DFT results

Q: What does LDA (VWN) give for Ir3Se4Te2 (Cm) (remark: doubtful: it includes the strain energy of another functional's geometry)?
A: The mixing energy relative to IrTe2 and IrSe2 in the C2/m structure is 2.260 meV per atom.